Computed values

* tetragonal ZrCoGe (space group P4/nmm): PET-OMat-S (machine-learned potential) elastic stiffness coefficient c<sub>44</sub> 82.04 GPa, ν<sub>VRH</sub> 0.260, longitudinal wave velocity of the polycrystalline aggregate 5.858 km s⁻¹, transverse sound velocity v<sub>t</sub> of the polycrystalline aggregate 3.338 km s⁻¹, Debye temperature (elastic) 439.6 K
* tetragonal Ba<sub>2</sub>NiO<sub>4</sub> (space group I4/mmm): SevenNet-0 (machine-learned potential) elastic stiffness coefficient c<sub>44</sub> 20.77 GPa, ν<sub>VRH</sub> 0.293